Si(111) surface with each topmost Si atom bonded to one H atom, etch step (*Si)3Si(OH) + H2O(g) + H2O(g) → (*Si)2Si(OH)2 + *SiH + H2O(g) (H2O breaking the Si-Si back bond, with a second H2O as the proton's relay), 1.15 nm² surface cell / r2SCAN+rVV10 / equilibrium length of the product's new Si-O bond: 1.65 Å / equilibrium length of the product's new Si-H bond: 1.49 Å